Simulation summary

Ru3SnTa2TiW3 [P4/nmm] / Meep, on r2SCAN / WGP extinction ratio at λ = 248 nm 34.5 dB / transmittance of the wire-grid polarizer at 248 nm 48 %